compound; space group; case; method; result
AlGa₂P₂As; P3m1, No. 156; -; r2SCAN0; "calculated largest Eg near the Fermi energy 2.872 eV; calculated occupied-unoccupied gap 2.872 eV"
CuNiCo; I4mm, No. 107; -; GGA-PBE; "polycrystalline longitudinal sound velocity 5.597 km s⁻¹; transverse sound velocity vt of the polycrystalline aggregate 2.968 km s⁻¹; ΘD (elastic) 440.7 K"
Al₆CuRu₂(100) surface; C2/m, No. 12; slab thickness = 8.4 Å; WC; electron work function 3.7 eV
ordered Ga₀.₆Al₀.₄P(112̄0) surface; R3m, No. 160; slab thickness = 5.8 Å; optB88-vdW; valence band maximum below the vacuum level 5.6 eV